Computed values

Q: What does MS-PBEl give for Lu2AsBi [R-3m] (on the lattice of La2AsBi)?
A: The calculated band gap is 0.00 eV.

Q: What does r2SCAN+D3(BJ) give for Y3TaSe7 [Cmcm] (remark: doubtful)?
A: The hole effective mass mh* harmonically averaged over directions is 0.710 m_0.

Task: estimate the r2SCAN+D3(BJ) result for Na2TlNbO4 [I-42m].
Answer: hole effective mass mh* harmonically averaged over directions 1.983 m_0

Task: estimate the TASK result for cubic double perovskite Sr2MnTeO6 (remark: not the ground state).
Answer: calculated band gap 1.36 eV

Task: estimate the PBEsol result for CoGa2Se4 [I-42m].
Answer: mean atomic volume 22.8 Å3/atom

Task: estimate the r2SCAN result for Ba2CuAg [R3m].
Answer: mass density 4.749 g cm⁻³, avg. NN distance rNN 3.042 Å, lattice parameter along the a axis 4.637 Å, c 25.12 Å and average Ag-site bond length (3 nearest neighbors) 2.677 Å

Task: estimate the WC result for In3PAsSb [Imm2] (remark: doubtful: it includes the strain energy of another functional's geometry).
Answer: formation energy per atom -0.13 eV atom⁻¹

Q: What does PET-OMAD-S+D3(BJ) (machine-learned potential) give for Ba3As2Bi [P-62m]?
A: The softest optical mode frequency at q = 0 (negative if unstable) is 38.73 cm-1, the κl,avg (300 K) is 0.975 W/m-K, the lattice thermal conductivity κ⊥ (normal to c) at 300 K is 1.011 W/m-K, the phonon thermal conductivity along the c-axis at 300 K is 0.904 W/m-K and the average lattice thermal conductivity of the isotopically pure crystal at 300 K is 0.976 W/m-K.